Computed values

Within harmonic transition-state theory on RPBE//rev-vdW-DF2, the reaction AlH(CH3)2* → Al(CH3)2* + H* on Al/Rh-terminated RhAl(110) (remark: a bond is so stretched that an adsorbate may be little more than its pieces) is found to have a log10 of the forward rate constant in s⁻¹ (200 °C) of 11.1, a log10 of the forward rate constant in s⁻¹ (300 °C) of 11.4 and a log10 of the forward rate constant in s⁻¹ (400 °C) of 11.6.
the surface reaction TiI* → Ti* + I* on the N/Ti-terminated TiN(100) surface was studied in harmonic transition-state theory on rev-vdW-DF2 (remark: this method missed its lab check on barriers), where its log10 of the forward rate constant in s⁻¹ (200 °C) equals 2.9, its log10 of the forward rate constant in s⁻¹ (300 °C) equals 4.4, its log10 of the forward rate constant in s⁻¹ (400 °C) equals 5.5 and its log10 of the backward rate constant in s⁻¹ (300 °C, per site at unit coverages) equals 12.7.
Within harmonic transition-state theory on optB88-vdW//rev-vdW-DF2, H2* → 2 H* on O-precovered Ru(0001) (7.9 O/nm²) (supercell area of 1.02 nm²) (remark: the same calculation in rev-vdW-DF2 missed its lab check on clean surfaces' barriers) is found to have a log10 of the forward rate constant in s⁻¹ (200 °C) of 11.4, a log10 of the forward rate constant in s⁻¹ (300 °C) of 11.6, a log10 of the forward rate constant in s⁻¹ (400 °C) of 11.8, a log10 of the backward rate constant in s⁻¹ (300 °C, per site at unit coverages) of 11.6 and a log10 of the reaction probability per collision from the gas (300 °C, if the layer doesn't block it) of -1.2.
the reaction Mo(CH2CHCH2)Cp(CO)2* → Mo(CH2CHCH2)(CO)2* + (Cp)* on Mo(110) precovered with 1.7 CH2CHCH2 per nm² (supercell area of 1.75 nm²) was studied in harmonic transition-state theory on rev-vdW-DF2 (remark: this method missed its lab check on clean surfaces' barriers; an adsorbed state may be short-lived; a lower path may have been missed; only an estimate, as no saddle converged; may be too fast, as any rise to the separated fragments isn't counted; DFT didn't follow the whole path), where its log10 of the forward rate constant in s⁻¹ (200 °C) equals -16.2, its log10 of the forward rate constant in s⁻¹ (300 °C) equals -10.8 and its log10 of the forward rate constant in s⁻¹ (400 °C) equals -7.1.
the reaction CH3NCH2O* → CH3NCHO* + H* on Cu(111) was studied in harmonic transition-state theory on RPBE//rev-vdW-DF2, where its log10 of the forward rate constant in s⁻¹ (200 °C) equals 7.8, its log10 of the forward rate constant in s⁻¹ (300 °C) equals 8.9, its log10 of the forward rate constant in s⁻¹ (400 °C) equals 9.7 and its log10 of the backward rate constant in s⁻¹ (300 °C, per site at unit coverages) equals -1.7.
Ir(CO)3(ads) → Ir(CO)2(ads) + CO(ads) on IrSi(011) with Si termination, axes b < a < c was studied in harmonic transition-state theory on optB88-vdW//rev-vdW-DF2 (remark: the same calculation in rev-vdW-DF2 missed its lab check on barriers), where its log10 of the forward rate constant in s⁻¹ (200 °C) equals 8.3, its log10 of the forward rate constant in s⁻¹ (300 °C) equals 9.2, its log10 of the forward rate constant in s⁻¹ (400 °C) equals 9.8 and its log10 of the backward rate constant in s⁻¹ (300 °C, per site at unit coverages) equals 3.5.
Within harmonic transition-state theory on r²SCAN+rVV10//rev-vdW-DF2, the reaction Ta((CH3)3CN)(N(CH3)2)3* → Ta((CH3)3CN)(N(CH3)2)2* + N(CH3)2* on N-terminated ε-TaN(10-11) (remark: the same calculation in rev-vdW-DF2 missed its lab check on barriers) is found to have a log10 of the forward rate constant in s⁻¹ (200 °C) of 12.7, a log10 of the forward rate constant in s⁻¹ (300 °C) of 12.8, a log10 of the forward rate constant in s⁻¹ (400 °C) of 12.9, a log10 of the backward rate constant in s⁻¹ (300 °C, per site at unit coverages) of -7.4 and a log10 of the reaction probability per collision from the gas (300 °C) of 0.0.
Within harmonic transition-state theory on RPBE//rev-vdW-DF2, the loss of one F atom from adsorbed IrF6 to the Ir(111) surface, leaving IrF5* and F*, at a NH precoverage of 5.8 per nm² (supercell area of 1.03 nm²) (remark: the layer rearranges into a higher form than its reference, and a lower one may exist; may be too fast, as any rise to the separated fragments isn't counted) is found to have a log10 of the forward rate constant in s⁻¹ (200 °C) of 4.3, a log10 of the forward rate constant in s⁻¹ (300 °C) of 5.7, a log10 of the forward rate constant in s⁻¹ (400 °C) of 6.7 and a log10 of the reaction probability per collision from the gas (300 °C, if the layer doesn't block it) of 0.0.